compound	symmetry	functional	ΔH_mix relative to TiO₂ (P42/mnm) and HfO₂ (P42/mnm) [meV per atom]
ordered Hf₀.₇₅Ti₀.₂₅O₂	Immm	MACE-MPA-0+D3(BJ) (machine-learned potential)	22.39